Simulation summary

Q: What does r2SCAN+rVV10 give for the (20-1) surface of Ga7SbSe20 [Cm] (remark: perhaps lowered by a distortion)?
A: The surface energy is 0.2 J/m².

Q: What does r2SCAN+rVV10 give for a (150) slab of AlLa2Zn5 [Cmcm]?
A: The surface energy is 1.3 J/m².

Task: estimate the r2SCAN result for the (101) surface of FeNi5 [C2/m].
Answer: surface energy 2.2 J/m²

Task: estimate the r2SCAN+rVV10 result for a (120) slab of Cd5OS4 [I-4].
Answer: surface energy 0.6 J/m²

Task: estimate the r2SCAN+rVV10 result for a (10-10) slab of CsK3 [P6_3/mmc].
Answer: surface energy 0.1 J/m²

Q: What does r2SCAN+rVV10 give for a (001) slab of CO [Pnma]?
A: The surface energy is 0.1 J/m².

Task: estimate the r2SCAN result for the (021) surface of Mn2FeCoP2 [Pmc21].
Answer: surface energy 1.9 J/m²

Q: What does r2SCAN give for a (331) slab of Ga3Zr2 [Fdd2]?
A: The surface energy is 1.7 J/m².